r2SCAN run on Cd2LuSbO6 [R3] finished: unsigned quadrupole coupling constant (QCC) of Sb = 3.37 MHz, highest-frequency Sb NQR line = 1.01 MHz
r2SCAN run on Al3NiMg3Si2 [P-62m] finished: bulk modulus B0 = 88 GPa
r2SCAN run on Pt9Ti2Sc [P4/mmm] finished: unsigned quadrupole coupling constant (QCC) of Ti = 1.39 MHz, highest-frequency Ti NQR line = 0.298 MHz
r2SCAN run on Pt2Mg3Y [Pmc2_1] finished: Y-4d N(EF) per eV per Y atom = 0.85, Pt-5d N(EF) per eV per Pt atom = 0.14
r2SCAN+U shifted to the HSE06 gap run on CsFeBP2O9H [P2_1/c] finished: long-wavelength index of refraction = 1.65, optical permittivity ε_opt = 2.72, index of refraction n for 589 nm light = 1.68, long-wavelength birefringence = 0.026, birefringence at a wavelength of 589 nm = 0.030, Vd = 34
r2SCAN run on Al2Au3Pd4 [C2/m] finished: mean Bader atomic volume of palladium = 17.5 Å^3, mean Bader atomic volume of gold = 18.7 Å^3, mean Bader atomic volume of aluminum = 7.1 Å^3
r2SCAN run on Rb4Y3PuO8 [R-3m] finished: Y–O nearest-neighbor distance = 2.31 Å, Pu–O nearest-neighbor distance = 2.37 Å, Rb–O nearest-neighbor distance = 2.89 Å
r2SCAN run on BiPd2 [I4/mmm] finished: average interband ε₂ between 800 and 2500 nm = 19
HSE06 run on PdAgF6 [Cc] finished: calculated Eg^dir = 2.38 eV
r2SCAN run on TiCr2Na2S6 [C2/m] finished: Néel temperature = 34 K, mean-field critical temperature = 87 K, Weiss temperature = 14 K, magnon bandwidth = 21 meV, maximum spin-wave velocity = 4.4 km/s
r2SCAN shifted to the HSE06 gap run on Na2TiSe3 [P21/m] finished: calculated excess of the optical onset over the energy gap = 0.14 eV, E_onset (direct absorption, α = 10/μm) = 1.63 eV, α_dir(589 nm) = 20 per μm, ideal solar cell efficiency for a 0.5 μm thick absorber with direct absorption only = 28.0 %
r2SCAN run on ZnPdRhHf [I-4m2] finished: Fermi-level DOS including spin-orbit effects = 0.29 per eV per atom
r2SCAN run on NpCa2NaO6 [R3] finished: formation energy per atom = -2.89 eV atom⁻¹
r2SCAN+rVV10 shifted to the HSE06 gap run on CrLuBa3S6 [R-3c] finished: long-wavelength index of refraction = 2.40, optical permittivity ε_opt = 5.74, index of refraction n for 589 nm light = 2.55, long-wavelength birefringence = 0.126, birefringence at a wavelength of 589 nm = 0.181, Vd = 10
r2SCAN run on Sn5InSr2 [Immm] finished: Fermi-level DOS including spin-orbit effects = 0.44 per eV per atom
r2SCAN+rVV10 run on RbFrS2 [Imm2] finished: V/N = 40.5 Å3/atom